First-principles data

TiNbC2 (R-3m), neutral C vacancy, 28-atom cell, from the pure elements | r2SCAN | formation energy 0.6 eV
PbCl2-type calcium difluoride, neutral interstitial O (O(i)), Ca-rich limit, 24-atom supercell | PBEsol | formation energy 3.0 eV
Rb3TaO8 (I-42m), neutral Rb vacancy (8-fold site), 24-atom cell, from the pure elements | MACE-MPA-0 (machine-learned potential) | formation energy 3.1 eV
GaAl2N3 (P2), neutral H interstitial, 24-atom cell, from the pure elements | PET-OMAD-S (machine-learned potential) | formation energy 1.7 eV
Cd3ZnTe4 (P-43m), neutral interstitial Li (Li(i)), 32-atom supercell, elemental reference states | PBE+D3(BJ) (remark: doubtful: it includes the strain energy of another functional's geometry) | formation energy 0.1 eV
AlInPAs (R3m), neutral interstitial O (O(i)), 28-atom supercell, elemental reference states | PBE+D3(BJ) (remark: doubtful: it includes the strain energy of another functional's geometry) | formation energy -2.4 eV
SrMgSe2 (R-3m), neutral Mg vacancy, under -1.5% of biaxial strain in the (0001) plane ({111} on the underlying cubic axes), 28-atom cell, from the pure elements | LDA (remark: doubtful: it includes the strain energy of another functional's geometry) | formation energy 5.1 eV
YNbO4 (P2/c), neutral O vacancy (3-fold site), 24-atom cell, from the pure elements | PBEsol | formation energy 6.4 eV
PtSeTe (P3m1), neutral Se-on-Pt antisite (Se(Pt)), 27-atom supercell, elemental reference states | PBEsol | formation energy 1.4 eV
WTaSe4 (P-6m2), neutral vacant Ta site (Va(Ta)), 24-atom supercell, elemental reference states | rev-vdW-DF2 | formation energy 3.7 eV
HfMoCN (P3m1), neutral Hf vacancy, 36-atom cell, from the pure elements | PBE (remark: doubtful: it includes the strain energy of another functional's geometry) | formation energy 2.6 eV
NbScSi4 (I4/mmm), neutral interstitial C (C(i)), 24-atom supercell, elemental reference states | PBE (remark: doubtful: it includes the strain energy of another functional's geometry) | formation energy 1.3 eV
AlGa4PAs4 (P1), neutral vacant Ga site (Va(Ga)) (site 3 of 4), 30-atom supercell, elemental reference states | PW91 (remark: doubtful: it includes the strain energy of another functional's geometry) | formation energy 3.1 eV
Cu3AgTa2 (P3m1), neutral Ag-on-Ta antisite (Ag(Ta)) (next to 6 Cu and 6 Ta), 24-atom supercell, elemental reference states | PBEsol | formation energy 0.5 eV
TiGeO4 (P-421m), neutral vacant O site (Va(O)) (next to 2 Ge and 1 Ti), 24-atom supercell, elemental reference states | RPBE (remark: doubtful: it includes the strain energy of another functional's geometry) | formation energy 3.7 eV
Na3BN2 (P21/c), neutral B self-interstitial (B(i)), 24-atom supercell, elemental reference states | MACE-MPA-0 (machine-learned potential) | formation energy 1.9 eV
T2-Al2MgC2, neutral Mg-on-Al antisite (Mg(Al)), 30-atom supercell, elemental reference states | PBEsol+D3 (remark: doubtful: it includes the strain energy of another functional's geometry) | formation energy 2.0 eV
Al2InSc2N5 (Cm), neutral vacant Al site (Va(Al)) (6-fold site), 30-atom supercell, elemental reference states | r2SCAN (remark: doubtful: it includes the strain energy of another functional's geometry) | formation energy 7.7 eV
Al2PAs (R3m), neutral vacant As site (Va(As)), +1.2% biaxial strain in the (0001) plane (cubic {111}), 28-atom supercell, referenced to the pure elements | LDA (remark: doubtful: it includes the strain energy of another functional's geometry) | formation energy 4.5 eV
Na2Si2Se5 (Cmcm), neutral interstitial H (H(i)), 36-atom supercell, elemental reference states | PET-OMat-S (machine-learned potential) | formation energy 1.0 eV
NbTaN2 (Cm), neutral vacant Nb site (Va(Nb)) (site 1 of 2), 24-atom supercell, elemental reference states | PBE | formation energy 3.2 eV
GeTi3O8 (C2/m), neutral vacant Ge site (Va(Ge)), 48-atom supercell, elemental reference states | PBEsol | formation energy 10.2 eV
Cd3HgS3Se (P3m1), neutral Se interstitial, 32-atom cell, from the pure elements | PBE (remark: doubtful: it includes the strain energy of another functional's geometry) | formation energy 1.7 eV
GeSi3C3Sn (P3m1), neutral interstitial H (H(i)), 32-atom supercell, elemental reference states | MACE-MPA-0 (machine-learned potential) | formation energy 1.0 eV
zinc-blende cadmium(II) telluride (F-43m), neutral vacant Cd site (Va(Cd)), Cd-rich limit, 32-atom supercell | PET-OMat-S (machine-learned potential) | formation energy 2.3 eV
WMo3N4 (P-6m2), neutral N interstitial, 32-atom cell, from the pure elements | LDA (remark: doubtful: it includes the strain energy of another functional's geometry) | formation energy 2.3 eV
Zn4CdMgO6 (P2/m), neutral Cd-on-Zn antisite (Cd(Zn)) (site 2 of 2), 24-atom supercell, elemental reference states | PBE (remark: doubtful: it includes the strain energy of another functional's geometry) | formation energy 1.5 eV
LiAg2 (P-3m1), neutral Li-on-Ag antisite, 27-atom cell, Li-rich | PBE (remark: doubtful) | formation energy -0.5 eV
ZrHfS4 (P-3m1), neutral interstitial O (O(i)), 24-atom supercell at +1.5% equibiaxial strain parallel to (0001), pure elements as reservoirs | LDA (remark: doubtful: it includes the strain energy of another functional's geometry) | formation energy -1.9 eV
MoWS2Se2 (P-6m2), neutral Se-on-Mo antisite (Se(Mo)), 24-atom supercell, elemental reference states | PBE (remark: doubtful: it includes the strain energy of another functional's geometry) | formation energy 5.6 eV
α-PbO (P4/nmm), neutral Pb vacancy, under -1.5% of biaxial strain in the (001) plane, 32-atom cell, O-rich | PBEsol (remark: doubtful: it includes the strain energy of another functional's geometry) | formation energy 1.6 eV
willemite-II trisilicon tetranitride (I-43d), neutral vacant N site (Va(N)), Si-rich limit, 28-atom supercell | PET-OMat-S (machine-learned potential) | formation energy 2.7 eV